DFT results

harmonic transition-state theory on optB88-vdW//rev-vdW-DF2 predicts that the reaction CH3CH2CH2* → CH3CH2CH* + H* on Mo(321) (remark: the same calculation in rev-vdW-DF2 missed its lab check on barriers) has a log₁₀ of the forward rate constant kf (s⁻¹) at 200 °C of 5.7, a log₁₀ of the forward rate constant kf (s⁻¹) at 300 °C of 6.9, a log₁₀ of the forward rate constant kf (s⁻¹) at 400 °C of 7.7 and a log10 of the reverse rate constant in s⁻¹ at 300 °C, per site at unit coverages of 5.5. harmonic transition-state theory on optB88-vdW//rev-vdW-DF2 predicts that CH3C(ads) → CH2C(ads) + H(ads) on the Ir(211) surface (remark: the same calculation in rev-vdW-DF2 missed its lab check on barriers) has a log₁₀ of the forward rate constant kf (s⁻¹) at 200 °C of 6.4, a log₁₀ of the forward rate constant kf (s⁻¹) at 300 °C of 7.5, a log₁₀ of the forward rate constant kf (s⁻¹) at 400 °C of 8.2 and a log10 of the reverse rate constant in s⁻¹ at 300 °C, per site at unit coverages of 6.2. harmonic transition-state theory on RPBE//rev-vdW-DF2 predicts that the elementary step NbCl5* + * → NbCl4* + Cl* on NbSi2(10-12) with Si termination (remark: the surface itself rearranges; it probably has a faster way to split) has a log₁₀ of the forward rate constant kf (s⁻¹) at 200 °C of 9.7, a log₁₀ of the forward rate constant kf (s⁻¹) at 300 °C of 10.3, a log₁₀ of the forward rate constant kf (s⁻¹) at 400 °C of 10.8, a log10 of the reverse rate constant in s⁻¹ at 300 °C, per site at unit coverages of 3.9 and a common logarithm of the reaction probability per molecule striking the surface from the gas at 300 °C of -1.2. harmonic transition-state theory on rev-vdW-DF2 predicts that c-[CCCH2CH2CCCH2CH]* → CCH2CH2CCCH2CHC* on Ru(0001) (remark: this method missed its lab check on barriers) has a log₁₀ of the forward rate constant kf (s⁻¹) at 200 °C of 8.4, a log₁₀ of the forward rate constant kf (s⁻¹) at 300 °C of 9.2, a log₁₀ of the forward rate constant kf (s⁻¹) at 400 °C of 9.7 and a lg(k_rev/s⁻¹) at 300 °C of 0.6. harmonic transition-state theory on RPBE//rev-vdW-DF2 gives SiH2Cl_ad → SiHCl_ad + H_ad on IrSi (011) (Si-terminated, axes b < a < c) a log₁₀ of the forward rate constant kf (s⁻¹) at 200 °C of 11.3, a log₁₀ of the forward rate constant kf (s⁻¹) at 300 °C of 11.7, a log₁₀ of the forward rate constant kf (s⁻¹) at 400 °C of 11.9 and a log10 of the reverse rate constant in s⁻¹ at 300 °C, per site at unit coverages of 9.1. harmonic transition-state theory on rev-vdW-DF2 gives the reaction Ti(CH3)(Cp)* → Ti(CH3)* + (Cp)* on Si-terminated TiSi(210) (axes b < c < a) (remark: this method missed its lab check on barriers; the saddle has no imaginary mode on a rigid slab; DFT didn't follow the whole path) a log₁₀ of the forward rate constant kf (s⁻¹) at 200 °C of -5.6, a log₁₀ of the forward rate constant kf (s⁻¹) at 300 °C of -2.4, a log₁₀ of the forward rate constant kf (s⁻¹) at 400 °C of -0.1 and a log10 of the reverse rate constant in s⁻¹ at 300 °C, per site at unit coverages of 10.0. harmonic transition-state theory on rev-vdW-DF2 gives SiClI3(ads) → SiClI2(ads) + I(ads) on NiSi(111) with mixed Ni/Si termination (remark: this method missed its lab check on barriers; the saddle is mainly another motion than the bond's breaking) a log₁₀ of the forward rate constant kf (s⁻¹) at 200 °C of 12.3, a log₁₀ of the forward rate constant kf (s⁻¹) at 300 °C of 12.4, a log₁₀ of the forward rate constant kf (s⁻¹) at 400 °C of 12.5, a log10 of the reverse rate constant in s⁻¹ at 300 °C, per site at unit coverages of -4.1 and a common logarithm of the reaction probability per molecule striking the surface from the gas at 300 °C of 0.0. harmonic transition-state theory on r2SCAN+rVV10//rev-vdW-DF2 gives the elementary step CH2CCHCCH* + * → CHCCHCCH* + H* on RuAl(100) with Al termination (remark: the same calculation in rev-vdW-DF2 missed its lab check on barriers) a log₁₀ of the forward rate constant kf (s⁻¹) at 200 °C of 1.5, a log₁₀ of the forward rate constant kf (s⁻¹) at 300 °C of 3.5, a log₁₀ of the forward rate constant kf (s⁻¹) at 400 °C of 4.9, a log10 of the reverse rate constant in s⁻¹ at 300 °C, per site at unit coverages of 5.2 and a common logarithm of the reaction probability per molecule striking the surface from the gas at 300 °C of 0.0. harmonic transition-state theory on rev-vdW-DF2 gives the reaction Al(CH3)I2* → AlI2* + CH3* on Al/Sc-terminated Al3Sc(111) (remark: this method missed its lab check on barriers) a log₁₀ of the forward rate constant kf (s⁻¹) at 200 °C of 1.8, a log₁₀ of the forward rate constant kf (s⁻¹) at 300 °C of 3.6, a log₁₀ of the forward rate constant kf (s⁻¹) at 400 °C of 4.8, a log10 of the reverse rate constant in s⁻¹ at 300 °C, per site at unit coverages of 7.8 and a common logarithm of the reaction probability per molecule striking the surface from the gas at 300 °C of 0.0. harmonic transition-state theory on r2SCAN+rVV10//rev-vdW-DF2 predicts that the reaction chain-C6* → CCCCC* + C* on Si-terminated MnP-type RhSi(011) (axes b < a < c) (chain-C6: a chain of bare carbon atoms) (remark: the same calculation in rev-vdW-DF2 missed its lab check on barriers) has a log₁₀ of the forward rate constant kf (s⁻¹) at 200 °C of -11.0, a log₁₀ of the forward rate constant kf (s⁻¹) at 300 °C of -6.8, a log₁₀ of the forward rate constant kf (s⁻¹) at 400 °C of -3.8 and a log10 of the reverse rate constant in s⁻¹ at 300 °C, per site at unit coverages of 1.7. harmonic transition-state theory on r2SCAN+rVV10//rev-vdW-DF2 gives Cl loss from adsorbed MoO(OH)Cl2 to give MoO(OH)Cl* and Cl* on β-Mo2N(001) with Mo/N termination (remark: the same calculation in rev-vdW-DF2 missed its lab check on barriers) a log₁₀ of the forward rate constant kf (s⁻¹) at 200 °C of 7.9, a log₁₀ of the forward rate constant kf (s⁻¹) at 300 °C of 8.8, a log₁₀ of the forward rate constant kf (s⁻¹) at 400 °C of 9.5 and a log10 of the reverse rate constant in s⁻¹ at 300 °C, per site at unit coverages of 8.7. harmonic transition-state theory on r2SCAN+rVV10//rev-vdW-DF2 predicts that the RuCl2(CO)* → RuCl2* + CO* step on ruthenium/silicon-terminated CsCl-type RuSi(110) (remark: the same calculation in rev-vdW-DF2 missed its lab check on barriers) has a log₁₀ of the forward rate constant kf (s⁻¹) at 200 °C of 0.5, a log₁₀ of the forward rate constant kf (s⁻¹) at 300 °C of 2.6, a log₁₀ of the forward rate constant kf (s⁻¹) at 400 °C of 4.1 and a log10 of the reverse rate constant in s⁻¹ at 300 °C, per site at unit coverages of 1.0. harmonic transition-state theory on RPBE//rev-vdW-DF2 gives the reaction Ta(NH2)Cl* → Ta(NH2)* + Cl* on N-terminated ε-TaN(10-11) a log₁₀ of the forward rate constant kf (s⁻¹) at 200 °C of 4.2, a log₁₀ of the forward rate constant kf (s⁻¹) at 300 °C of 5.7, a log₁₀ of the forward rate constant kf (s⁻¹) at 400 °C of 6.7 and a log10 of the reverse rate constant in s⁻¹ at 300 °C, per site at unit coverages of 9.9. harmonic transition-state theory on r2SCAN+rVV10//rev-vdW-DF2 gives the reaction SiCl3N(CH3)2* → SiCl2N(CH3)2* + Cl* on Si-terminated ZrSi2(021) (axes c < a < b) (remark: the same calculation in rev-vdW-DF2 missed its lab check on barriers) a log₁₀ of the forward rate constant kf (s⁻¹) at 200 °C of 7.1, a log₁₀ of the forward rate constant kf (s⁻¹) at 300 °C of 8.0, a log₁₀ of the forward rate constant kf (s⁻¹) at 400 °C of 8.7, a log10 of the reverse rate constant in s⁻¹ at 300 °C, per site at unit coverages of -5.3 and a common logarithm of the reaction probability per molecule striking the surface from the gas at 300 °C of -3.9. harmonic transition-state theory on rev-vdW-DF2 predicts that CH3C(CH2)NC* + O* -> CH3C(CH)NC* + OH* on Ni (111) (remark: this method missed its lab check on barriers) has a log10 of the forward rate constant in site⁻¹ s⁻¹ at 200 °C and unit coverages of 3.5, a log10 of the forward rate constant in site⁻¹ s⁻¹ at 300 °C and unit coverages of 5.4, a log10 of the forward rate constant in site⁻¹ s⁻¹ at 400 °C and unit coverages of 6.6 and a log10 of the reverse rate constant in s⁻¹ at 300 °C, per site at unit coverages of 5.1. harmonic transition-state theory on rev-vdW-DF2 gives the reaction Ti(N(CH3)2)Cp(NH)* → Ti(N(CH3)2)CpN* + H* on N/Ti-terminated TiN(100) (remark: this method missed its lab check on barriers) a log₁₀ of the forward rate constant kf (s⁻¹) at 200 °C of -2.3, a log₁₀ of the forward rate constant kf (s⁻¹) at 300 °C of 0.3, a log₁₀ of the forward rate constant kf (s⁻¹) at 400 °C of 2.2 and a log10 of the reverse rate constant in s⁻¹ at 300 °C, per site at unit coverages of 7.9. harmonic transition-state theory on r2SCAN+rVV10//rev-vdW-DF2 gives CHCHO(ads) → C2H2(ads) + O(ads) on the Pt(111) surface (remark: the same calculation in rev-vdW-DF2 missed its lab check on barriers) a log₁₀ of the forward rate constant kf (s⁻¹) at 200 °C of -4.8, a log₁₀ of the forward rate constant kf (s⁻¹) at 300 °C of -1.7, a log₁₀ of the forward rate constant kf (s⁻¹) at 400 °C of 0.4 and a log10 of the reverse rate constant in s⁻¹ at 300 °C, per site at unit coverages of 0.1. harmonic transition-state theory on rev-vdW-DF2 predicts that the elementary step AlBrCl2* + * → AlCl2* + Br* on Al3Ta(110) with Al termination (remark: this method missed its lab check on barriers) has a log₁₀ of the forward rate constant kf (s⁻¹) at 200 °C of 7.9, a log₁₀ of the forward rate constant kf (s⁻¹) at 300 °C of 8.8, a log₁₀ of the forward rate constant kf (s⁻¹) at 400 °C of 9.4, a log10 of the reverse rate constant in s⁻¹ at 300 °C, per site at unit coverages of 11.5 and a common logarithm of the reaction probability per molecule striking the surface from the gas at 300 °C of 0.0. harmonic transition-state theory on optB88-vdW//rev-vdW-DF2 gives the reaction Rh(EtCp)(CO)2* + O* → Rh(EtCp)(CO)* + CO2* on Rh(111) (remark: the same calculation in rev-vdW-DF2 missed its lab check on barriers) a log10 of the forward rate constant in site⁻¹ s⁻¹ at 200 °C and unit coverages of -1.0, a log10 of the forward rate constant in site⁻¹ s⁻¹ at 300 °C and unit coverages of 1.4, a log10 of the forward rate constant in site⁻¹ s⁻¹ at 400 °C and unit coverages of 3.1 and a log10 of the reverse rate constant in s⁻¹ at 300 °C, per site at unit coverages of 2.3. harmonic transition-state theory on RPBE//rev-vdW-DF2 gives SiFCH3(a) → CH3(a) + SiF(a) on the tungsten (110) surface a log₁₀ of the forward rate constant kf (s⁻¹) at 200 °C of 8.5, a log₁₀ of the forward rate constant kf (s⁻¹) at 300 °C of 9.2, a log₁₀ of the forward rate constant kf (s⁻¹) at 400 °C of 9.7 and a log10 of the reverse rate constant in s⁻¹ at 300 °C, per site at unit coverages of 3.7. harmonic transition-state theory on RPBE//rev-vdW-DF2 gives the reaction Ni(tmeda)Cl2* + Si* → Ni(tmeda)Cl* + SiCl* on Si-terminated NiSi2(111) (tmeda: tetramethylethylenediamine) (remark: further bonds break past the saddle) a log10 of the forward rate constant in site⁻¹ s⁻¹ at 200 °C and unit coverages of 5.7, a log10 of the forward rate constant in site⁻¹ s⁻¹ at 300 °C and unit coverages of 6.9, a log10 of the forward rate constant in site⁻¹ s⁻¹ at 400 °C and unit coverages of 7.8 and a log10 of the reverse rate constant in s⁻¹ at 300 °C, per site at unit coverages of -0.7. harmonic transition-state theory on RPBE//rev-vdW-DF2 predicts that the dissociation step *Al(CH2CHCH2)Cl2 → *AlCl2 + *CH2CHCH2 on the (110) facet of NiAl terminated by both Al and Ni has a log₁₀ of the forward rate constant kf (s⁻¹) at 200 °C of 7.9, a log₁₀ of the forward rate constant kf (s⁻¹) at 300 °C of 8.7, a log₁₀ of the forward rate constant kf (s⁻¹) at 400 °C of 9.2, a log10 of the reverse rate constant in s⁻¹ at 300 °C, per site at unit coverages of 9.7 and a common logarithm of the reaction probability per molecule striking the surface from the gas at 300 °C of -4.9. harmonic transition-state theory on r2SCAN+rVV10//rev-vdW-DF2 predicts that the dissociation of CH3N* into CH2N* and H* on Si-terminated hexagonal MoSi2(10-11) (remark: the same calculation in rev-vdW-DF2 missed its lab check on barriers) has a log₁₀ of the forward rate constant kf (s⁻¹) at 200 °C of 5.3, a log₁₀ of the forward rate constant kf (s⁻¹) at 300 °C of 6.7, a log₁₀ of the forward rate constant kf (s⁻¹) at 400 °C of 7.6 and a log10 of the reverse rate constant in s⁻¹ at 300 °C, per site at unit coverages of 7.4. harmonic transition-state theory on optB88-vdW//rev-vdW-DF2 gives HCN(ads) → CN(ads) + H(ads) on Ti5Si3(0001) with mixed Si/Ti termination (remark: the same calculation in rev-vdW-DF2 missed its lab check on barriers; its magnetic state may differ from rev-vdW-DF2's; the program warned about an electronic state) a log₁₀ of the forward rate constant kf (s⁻¹) at 200 °C of -4.5, a log₁₀ of the forward rate constant kf (s⁻¹) at 300 °C of -1.4, a log₁₀ of the forward rate constant kf (s⁻¹) at 400 °C of 0.9 and a common logarithm of the reaction probability per molecule striking the surface from the gas at 300 °C of 0.0.